At the transition-state theory on rev-vdW-DF2//r²SCAN+rVV10 level, the reaction H2S(g) → SH* + H* (dissociative adsorption) at the two atoms of one dimer (bare Si and bare Si) on 2×1-reconstructed Si(001), otherwise Cl-terminated (2.36 nm² surface cell) (remark: r2SCAN+rVV10 missed its lab check on barriers) shows a log10 of the rate constant of crossing the barrier in s⁻¹ (from the adsorbed state, 400 °C) of 11.4, a log10 of the rate constant of crossing the barrier in s⁻¹ (from the adsorbed state, 600 °C) of 11.7, a log10 of the rate constant of crossing the barrier in s⁻¹ (from the adsorbed state, 800 °C) of 11.9 and a log10 of the rate constant of crossing the barrier in s⁻¹ (from the adsorbed state, 1000 °C) of 12.0.
According to transition-state theory on ωB97M-V//r²SCAN+rVV10, the reaction Cl* + H* → HCl(g) (recombinative desorption) with one atom from each of two neighbouring top atoms that aren't dimerised (SiH-Cl and SiH-H) on otherwise hydrogen-covered germanium (001)-(2×1) surface with a silicon top layer (2.56 nm² surface cell) (remark: r2SCAN+rVV10 missed its lab check on barriers; a lower path may exist) has a log10 of the rate constant of crossing the barrier in s⁻¹ (300 °C) of -7.9, a log10 of the rate constant of crossing the barrier in s⁻¹ (400 °C) of -4.8 and a log10 of the rate constant of crossing the barrier in s⁻¹ (500 °C) of -2.5.
According to transition-state theory on rev-vdW-DF2//r²SCAN+rVV10, the etch step (*O)3SiF + HF(g) + MeOH(g) → (*O)2SiF2 + *OH + CH3OH(g) (HF breaking the Si-O back bond, with MeOH as the proton's relay) on low-cristobalite SiO2(101) carrying 4.9 single silanol (≡Si–OH) sites per nm² (1.63 nm² surface cell) (remark: r2SCAN+rVV10 missed its lab check on barriers; the products lie above the transition state) has a log10 of the rate constant of crossing the barrier in s⁻¹ (from the adsorbed state, 25 °C) of -13.2, a log10 of the rate constant of crossing the barrier in s⁻¹ (from the adsorbed state, 250 °C) of -2.5 and a log10 of the rate constant of crossing the barrier in s⁻¹ (from the adsorbed state, 600 °C) of 3.2.
According to transition-state theory on r²SCAN+rVV10, the etch step (*N)2SiF2 + HF(g) + iPrOH(g) → (*N)SiF3 + *NH + CH3(CH(CH3)(OH))(g) (HF breaking the Si-N back bond, with iPrOH as the proton's relay; once the site has reacted with 1 HF; the site also has a dative bond to *NH2) on β-Si3N4(0001) with NH2 and NH coverages of 6.0 and 6.0 nm⁻² (1.50 nm² surface cell) (remark: this method missed its lab check on barriers; a lower adsorbed state, with the proton already passed, may exist; a lower path may exist) has a log10 of the rate constant of crossing the barrier in s⁻¹ (from the adsorbed state, 25 °C) of -9.9, a log10 of the rate constant of crossing the barrier in s⁻¹ (from the adsorbed state, 250 °C) of -0.3 and a log10 of the rate constant of crossing the barrier in s⁻¹ (from the adsorbed state, 600 °C) of 4.9.